Calculated properties

| formula | space group | case | functional | remark | result |
|---|---|---|---|---|---|
| Ti5Os7Sb3 | R3m | - | r2SCAN meta-GGA | - | density 13.36 g/cm³; energy above competing phases 223 meV/atom; cohesive energy 6.19 eV/atom; states at Fermi level 0.45 per eV per atom |
| Fe3GaO4F4 | Pmc21 | - | r2SCAN+U | - | volume 11.9 Å³/atom |
| MoMnRh6 | P-6m2 | - | r2SCAN+rVV10 | - | net moment 0.00 μB/atom |
| BiGeRuO7 | Cc | - | r2SCAN+rVV10 | - | density 7.50 g/cm³; energy above competing phases 153 meV/atom; cohesive energy 4.50 eV/atom |
| GeTcO4 | I4_1md | - | r2SCAN meta-GGA | - | density 6.32 g/cm³; energy above competing phases 28 meV/atom; cohesive energy 5.27 eV/atom |
| Y2AgNiO5 | P2_1/c | - | r2SCAN+U | the magnetic order is undecided | largest atomic moment 1.04 μB; magnetisation 0.09 T; lead of parallel spins over the best other order 0.0 meV per magnetic atom |
| NaTaWN4 | Pmn2_1 | - | r2SCAN+rVV10 | - | theoretical least direct gap 1.68 eV |
| Rh5As2 | Cmcm | - | r2SCAN+rVV10 | - | net moment 0.00 μB/atom |
| NiV2O6 | P-1 | - | r2SCAN+U | - | bulk modulus 108 GPa |
| FeThN2 | P4/mmm | (101) slab | r2SCAN meta-GGA | - | work function 3.53 eV |
| BaCoPtO4 | Cm | - | r2SCAN+U | - | density 7.70 g/cm³; energy above competing phases 59 meV/atom |
| La4NiTi2N7 | Immm | - | r2SCAN+DMFT at 600 K with a fixed double counting, paramagnetic | - | paramagnet's gap by DMFT 0.0 eV; mass enhancement by DMFT 1.15; electronic heat capacity coefficient γ by DMFT, per formula unit 7.0 mJ/(mol K²); largest instantaneous local moment along one axis by DMFT 1.05 μB; paramagnet's largest lasting local moment along one axis by DMFT 0.14 μB |